DFT results

- a-InGaZnO₄ model prepared by cooling at 3 K/ps, Zn atom (bonded to 4 O; 3.70 Å from the defect) at an O vacancy (charge +2; the missing O was bonded to 1 In, 1 Ga and 2 Zn; nearest metals Zn at 2.2 Å, In at 2.5 Å, Ga at 2.7 Å, Zn at 3.0 Å and In at 3.5 Å): r2SCAN (remark: such values missed their lab check; a learned potential made the glass; includes a lasting rearrangement of the glass) ⁶⁷Zn C_Q 27.4 MHz, ηQ 0.66